First-principles data

Q: What does EAM (force field) give for Co6 Ta1 Ti1 in P4/mmm ([100] axis strained uniaxially by -1%)?
A: The atomic volume is 12.5 Å³ per atom.